DFT results

Within optB88-vdW//rev-vdW-DF2, the reaction SiF3N(CH3)2* → N(CH3)2* + SiF3* on Si-terminated MnP-type RhSi(011) (axes b < a < c) (remark: not checked against measurements) is found to have a reaction energy E_rxn, non-interacting separate adsorbates of -0.55 eV. Within transition-state theory on rev-vdW-DF2//r²SCAN+rVV10, the reaction Ru(EtCp)2 → C14H17Ru* + H* (by C-H scission; Ru(EtCp)2 = bis(ethylcyclopentadienyl)ruthenium) at a full inhibitor layer of butanoic acid (bound by nPrCOOH → C4H7O2* + ½ H2; 6.3 per nm²) on bare Ru(0001) (1.57 nm² cell, gas at 10 Pa) (remark: not checked against measurements; a structure isn't fully relaxed; from a constrained structure, not a true saddle; the final products' energy is unknown; the inhibitors move aside, over an unknown barrier; with estimated vibrations) is found to have a log10 of the site-normalized net reaction rate in s⁻¹ at 150 °C, with competing channels neglected of -47.5, a log10 of the site-normalized net reaction rate in s⁻¹ at 250 °C, with competing channels neglected of -38.7 and a log10 of the site-normalized net reaction rate in s⁻¹ at 350 °C, with competing channels neglected of -32.7. Within r²SCAN+rVV10, free-standing α-Al2O3 in the corundum structure (R-3c, (0001) slab, thickness = 8 cation layers) (top and bottom surfaces each with 3 H2O added per 20 Å², Miller indices of the 4.8 × 4.8 × 13.0 Å cell) (remark: not checked against measurements) is found to have a mean cation–H2O bond distance for 1-fold coordinated H2O at the surface of 2.02 angstrom and an average net charge from Bader analysis of surface H2O coordinated to 1 metal center of -0.06 e. Within transition-state theory with Eckart tunneling on r²SCAN-D4//ωB97X-D3(BJ), the vapor-phase ligand metathesis of SiCl(CH3)3 with SiH2Cl2 giving SiCl2(CH3)2 and SiH2ClCH3 (remark: not checked against measurements) is found to have a log₁₀ of the rate coefficient in cm³ molecule⁻¹ s⁻¹ at 100 °C in the high-pressure limit of -48.1, a log₁₀ of the rate coefficient in cm³ molecule⁻¹ s⁻¹ at 200 °C in the high-pressure limit of -41.3, a log₁₀ of the rate coefficient in cm³ molecule⁻¹ s⁻¹ at 300 °C in the high-pressure limit of -36.8 and a log₁₀ of the rate coefficient in cm³ molecule⁻¹ s⁻¹ at 400 °C in the high-pressure limit of -33.6. the gas-phase reaction GaCl3(NCMe) → GaCl3 + MeCN (NCMe: acetonitrile) was studied in a collision-limit estimate on ωB97M(2)//PBE0-D3(BJ) (remark: not checked against measurements), where its upper-bound log10 k(p→∞) at 200 °C, with k in s⁻¹ equals 7.6, its upper-bound log10 k(p→∞) at 300 °C, with k in s⁻¹ equals 9.3 and its upper-bound log10 k(p→∞) at 400 °C, with k in s⁻¹ equals 10.5. initially bare bixbyite In2O3(111), after replacing 6.8 O per nm² by S (cell area 1.78 nm²) was studied in r²SCAN+rVV10 (remark: from a provisional projection), where its initial-state average ICOHP of the back bonds to O left unbroken, for surface In that gains 3 added S neighbors equals -2.74 eV and its final-state average ICOHP of the unbroken back bonds to O of surface In atoms having 3 added S neighbors equals -2.79 eV. the Si-O bond-breaking step in wet etching of SiO2 (modeled by the Si(OH)3-OSi(OH)3 cluster) by liquid water (extra explicit H2O: 3, medium: pure water, mechanism: associative) was studied in LC-ωPBE-D3(BJ)/SMD//B3LYP-D4 (remark: this method missed its lab check), where its Gibbs free energy of the reactant complex relative to the separated reactants at 25 °C equals 2.1 kJ/mol, its ΔG(INT) vs. separated reactants (adduct, 25 °C) equals 78.9 kJ/mol and its Gibbs free energy of the product complex relative to the separated reactants at 25 °C equals 16.3 kJ/mol. A full inhibitor layer of aniline (bound by aniline + OH* → C6H6N* + H2O) on w-CoO(0001) with a bridging OH density of 5.7 × 10¹⁴ cm⁻² (Co native oxide model) (1.40 nm² periodic slab, molecular surface concentration 3.6 nm⁻²) was studied in r²SCAN+rVV10 (remark: this method missed its lab check on layers' densities and losses; the layer with a gap isn't in its best packing), where its ΔE_rxn for re-adsorbing the most weakly bound molecule equals -0.07 eV. Within transition-state theory on ωB97M-V//r²SCAN+rVV10, the reaction [CHO2]* + Mo(CO)6 → [CHO2]Mo(CO)5* + CO at a full inhibitor layer of HCOOH (bound by HCOOH + NH2* → CHO2* + NH3; 4.3 per nm²), less one molecule per cell, on amorphous Si3N4 surface with 4.3 NH2 nm⁻² and 4.3 NH nm⁻² (surface cell area 1.16 nm², p = 10 Pa) (remark: not checked against measurements; its edge-sharing tetrahedra may be unusually reactive; one patch of a glass that a learned potential made; the slab has a lower form; with estimated vibrations) is found to have a kB T² d ln k/dT for the reaction from the adsorbed state at 250 °C of 1.26 eV, a common logarithm of the forward reaction rate coefficient (per second, from the adsorbed state) at 250 °C of 1.2, a log10(k_−1/s⁻¹) for the reverse step at 250 °C of 6.6, an EA (Arrhenius) for volatile product desorption at 250 °C of 0.15 eV, a log10[k_des(product) (s⁻¹)] at 250 °C of 12.9 and a log10 of the reaction probability per impingement at T = 250 °C of -9.5. Within RPBE//rev-vdW-DF2, SiH2Cl adsorbed on Si-terminated CoSi2(111) precovered with 4.0 (Cp) per nm² (1.49 nm² cell) (remark: the same calculation in rev-vdW-DF2 missed its lab check on clean surfaces; the surface itself rearranges; the clean surface's cell may differ in width) is found to have a change in E_ads with respect to the pristine surface (positive = less strongly bound) of 1.46 eV. Within DFT (r2SCAN), migration of the Ca interstitial in HfZrO4 (Pc) (an ordered alloy, path: the lowest for long-range travel along one line, charge +2) (remark: depends on the cell's size; a rival form or path lies close; not checked against measurements) is found to have a migration energy Em at ΔV/V0 = -1.5% (hydrostatic) of 2.307 eV, a migration energy Em at ΔV/V0 = +1.5% (hydrostatic) of 2.191 eV, a migration barrier Em (ε_biaxial = -2%, (001) plane) of 2.373 eV, a migration barrier Em (ε_biaxial = +2%, (001) plane) of 2.101 eV, a diffusion barrier under uniaxial [100] loading, strain -1% of 2.314 eV and a diffusion barrier under uniaxial [100] loading, strain +1% of 2.152 eV. The Cl_O defect in anatase (TiO2) (chemical potentials referenced to the elemental phases) was studied in rev-vdW-DF2 with HSE06 band edges (remark: not converged with the cell's size; not checked against measurements), where its formation energy with the Fermi level at midgap equals 2.00 eV and its defect charge state q (EF at midgap) equals 1 e. An O atom (neighbours In at 2.09 Å (which has 5 O), In at 2.12 Å (5 O), In at 2.14 Å (6 O); 2.78 Å from the defect) at an O vacancy holding two H (charge +1; as H2; the missing O was bonded to 3 Ga; nearest metals Ga at 1.8 Å, Ga at 2.2 Å, Ga at 2.3 Å, Ga at 3.3 Å and In at 3.4 Å) in amorphous In-Ga mixed oxide with a molar In-to-Ga ratio of 1:1 was studied in HSE06 on r²SCAN geometries (remark: not checked against measurements; a learned potential made the glass; it may ionize in a larger cell; this form is never the stable one in HSE06), where its A_iso(¹⁷O) equals -59.9 MHz, its smallest-magnitude principal value of the ¹⁷O hyperfine tensor equals -53.9 MHz, its intermediate-magnitude principal value of the ¹⁷O hyperfine tensor equals -54.1 MHz and its ¹⁷O hyperfine coupling Azz (largest-magnitude principal value) equals -71.8 MHz. F_Ta in TaSi2(10-12) (Si-terminated, site depth 3.3 Å) (F does not stay on-site when relaxed) was studied in rev-vdW-DF2 (remark: a host atom moved far off its site; metastable, as the impurity lies lower away from the site), where its vertical position of F above the clean surface's outermost atoms equals -2.23 angstrom, its distance of F from the ideal lattice position equals 1.38 angstrom, its F–Si nearest-neighbour distance equals 1.82 angstrom, its F Bader charge equals -0.89 e and its maximum host-atom displacement equals 1.39 angstrom. Within r²SCAN+rVV10, the (112) surface of tetragonal (P42/nmc) ZrO2 (indexed on the primitive cell, with water at a chemical potential of -1.0 eV from a free molecule's energy at 0 K, lowest termination found) (remark: this method missed its lab check) is found to have a surface energy of 1.09 J/m². Within hybrid DFT (HSE06), the V_O-V_O complex in beta-Ga2O3 (C2/m) (at O sites with 3 Ga neighbors (average 1.91 Å) and 3 Ga neighbors (average 1.87 Å), spin moment 1 μB in the +3 charge state and 0 μB in the +2 charge state, with the +3 charge state in a metastable structure) (remark: one charge is never the lowest (negative U); the pair isn't bound at some charges; such values missed their lab check) is found to have a Franck–Condon relaxation energy in charge state +3 after a vertical transition from charge state +2 of 1.21 eV, a Huang–Rhys factor S for relaxation in charge state +3 from the geometry of charge state +2 of 50, a ħΩ (charge +3, +3/+2 configuration coordinate) of 20 meV, a Franck–Condon relaxation energy in charge state +2 after a vertical transition from charge state +3 of 1.56 eV, a Huang–Rhys factor S for relaxation in charge state +2 from the geometry of charge state +3 of 54 and a ħΩ (charge +2, +3/+2 configuration coordinate) of 25 meV. the gas-phase addition WOF4 + SiH4 → WH(SiH3O)F4 was studied in CCSD(T)//ωB97X-D3(BJ) (remark: not checked against measurements; its basis overbinds saddles with such heavy atoms, so the barrier is probably too low), where its enthalpy of the singlet transition state relative to the separated reactants at 298 K equals 114.2 kJ/mol. A Zn atom (bonded to 5 O at 2.00 to 2.17 Å) in amorphous phase of In-Ga-Zn-O with 4:2:3 cation stoichiometry (undefected host, quenched structure no. 3) was studied in HSE06 on r²SCAN geometries (remark: such values missed their lab check; a learned potential made the glass), where its C_Q(⁶⁷Zn) equals 13.5 MHz. the fifth transition state in the aqueous cleavage of the Ti-O bond of Ti(OH)2F-OTi(OH)3 (a cluster model of TiO2) by H2O2 (keeping its O-O bond) (3 further explicit waters, etchant at 1 mol/L, a path on which the metal first binds the new group; at this point: Ti-O breaks) was studied in ωB97M-V/SMD//B3LYP-D4, where its WBI of the Ti–O bond to the leaving group equals 0.08, its intrinsic atomic orbital (IAO) charge on the Ti center equals 1.49 e and its IAO partial charge of the leaving oxygen atom equals -0.81 e. Cl atom adsorbed on Mo(321) at a Si precoverage of 16.2 nm⁻² (A = 1.11 nm²) was studied in rev-vdW-DF2 (remark: the surface itself rearranges), where its minimum bond length from adsorbed-species chlorine to surface silicon equals 2.09 angstrom. a single Rh adatom on bare RuO2(110) (unreacted with the surface) was studied in RPBE (remark: the same calculation in r2SCAN+rVV10 missed its lab check; the slab's magnetism may be an artefact), where its −E_ads, relative to the free atom (positive for stable adsorption) equals 2.52 eV. Within one-shot HSE06 on r²SCAN+rVV10 orbitals and geometries, a free-standing (100) film of 5 cation layers cut from body-centred tetragonal (P42/mnm) GaN (indexed on a 5.5 × 5.5 × 3.2 Å cell, bare) (remark: not checked against measurements; the k-mesh can miss a band edge) is found to have a bulk-referenced electron affinity (average of the two surfaces) of 3.33 eV. Within rev-vdW-DF2, the band of the antisymmetric C-H stretch of CH2 bonded to C and N (2 modes per cell) at the reacting site before the step O-H* + O-Hf(NEtMe)3* → (O)2Hf(NEtMe)2* + HNEtMe (earlier: Hf(NEtMe)4 binds at O-H and loses NEtMe as HNEtMe) on a-SiO2 with 4.1 surface OH sites per nm² (simulation cell of 1.5 nm²) (remark: not checked against measurements; one small patch, and a learned potential made the glass) is found to have an IIR per cell (E ⊥ surface) of 5.7 km/mol. a slab of Pca2_1 HfO2(001) in contact on both sides with the Si face of short-circuited CoSi2(001) electrodes (8-cation-plane slab, CoSi2 in the fluorite structure epitaxially strained to the slab, atomically abrupt contacts, no domain walls, zero of polarization at cubic fluorite) was studied in r²SCAN+rVV10 (remark: this method missed its lab check; the electrode is strained by up to 5.6%; includes any change in the interface's bonding), where its ΔφBn on switching P from pointing toward the electrode to pointing away from it equals 0.10 eV, its electron barrier for polarization away from the electrode minus that for polarization toward it, with the difference scaled to a thick film equals 0.10 eV and its effective electrode screening length (λ_eff) equals 0.008 angstrom.